{"formula": "Ba(SH)I", "sg": "P6₃mc, #186", "xc": "r2SCAN+rVV10 shifted to the HSE06 gap", "n∞": 1.85, "ε_inf": 3.43, "index of refraction at 589 nm": 1.90, "optical anisotropy Δn in the long-wavelength limit": 0.020, "Δn at 589 nm": 0.026, "Abbe number": 26}
{"formula": "C₂H₂N₄O₁₂", "sg": "P2₁/c, #14", "xc": "r2SCAN+rVV10 shifted to the HSE06 gap", "n∞": 1.67, "ε_inf": 2.80, "index of refraction at 589 nm": 1.70, "optical anisotropy Δn in the long-wavelength limit": 0.152, "Δn at 589 nm": 0.160, "Abbe number": 40}
{"formula": "Cs₂TaNiS₄", "sg": "Fddd, #70", "xc": "r2SCAN+rVV10", "average Bader charge of Cs [e]": 0.83, "average Bader charge of Ni [e]": 0.49, "average Bader charge of Ta [e]": 1.96, "average Bader charge of S [e]": -1.03}
{"formula": "La₃Mg₃PdIn₂", "sg": "P6̄2m, #189", "xc": "r2SCAN", "CIELAB lightness L*": 81, "a* (CIELAB colour)": -1, "b*": 5, "C*": 5}
{"formula": "Sr₂Au₂Ga", "sg": "C2/c, #15", "xc": "r2SCAN", "remark": "metallic, and in good metals electrons carry most of the heat", "B/G": 2.95, "longitudinal sound velocity [km s⁻¹]": 2.93, "transverse sound velocity [km s⁻¹]": 1.41, "average sound speed v_avg [km s⁻¹]": 1.59, "Debye characteristic temperature [K]": 160, "minimum lattice thermal conductivity κ_min [W m-1 K-1]": 0.37}
{"formula": "Ca₃C₃Te", "sg": "P6̄m2, #187", "xc": "r2SCAN", "cell volume per atom [Å³/atom]": 20.5}
{"formula": "RbCdIrCl6", "sg": "P312", "xc": "r2SCAN+rVV10", "modulus of elasticity in shear [GPa]": 8.3, "elastic modulus (E) [GPa]": 22.0, "negative ratio of transverse to axial strain": 0.33, "density [g/cm³]": 3.84, "hydrostatic bulk modulus [GPa]": 19.6, "universal anisotropy index A^U": 1.5}
{"formula": "WCr₃B₂", "sg": "Fmm2, #42", "xc": "r2SCAN", "density [g/cm³]": 9.81}
{"formula": "Ag6NiF12", "sg": "R-3", "xc": "r2SCAN+U", "maximum ρλ over the transport axes [×10⁻¹⁶ Ω m²]": 106, "spin polarisation of the current [%]": -100}
{"formula": "TlCuAmSe₃", "sg": "Cmcm, #63", "xc": "r2SCAN+rVV10", "ΔHf [eV per atom]": -0.95}
{"formula": "Pb₃CuGe₅O₁₄", "sg": "C2/c, #15", "xc": "r2SCAN+U", "cell volume per atom [Å³/atom]": 13.8}
{"formula": "Li₃Pd", "sg": "Fm3̄m, #225", "xc": "r2SCAN", "450 nm reflectance [%]": 55, "550 nm reflectance [%]": 65, "633 nm reflectance [%]": 71, "650 nm reflectance [%]": 72}
{"formula": "Mn5Ru6Ge", "sg": "Cmmm", "xc": "r2SCAN", "shortest Mn–Ru bond length [Å]": 2.58, "shortest Ru–Ge bond length [Å]": 2.58}
{"formula": "Sr3Ca4Sn4", "sg": "Immm", "case": "119Sn Mössbauer spectrum", "xc": "r2SCAN", "mean isomer shift δ with respect to CaSnO₃ or SnO₂ [mm/s]": 1.86}
{"formula": "Hf₆Sn₂B", "sg": "P6̄2m, #189", "case": "Sn-119 Mossbauer data", "xc": "r2SCAN", "tin isomer shift referenced to SnO₂ or CaSnO₃ [mm/s]": 1.64, "quadrupole splitting (QS) at the Sn site [mm/s]": -0.78, "electric field gradient Vzz at Sn [×10²¹ V/m²]": 9.43, "tin electric field gradient (EFG) asymmetry parameter": 0.00}
{"formula": "ordered MgTe₀.₅S₀.₅", "sg": "P3m1, #156", "xc": "r2SCAN+rVV10", "∂Eg/∂p [meV/GPa]": 36.2, "calculated volume deformation potential of the band gap aV [eV]": -1.68, "calculated dE_g^dir/d ln V [eV]": -1.68, "hydrostatic bulk modulus [GPa]": 46.3}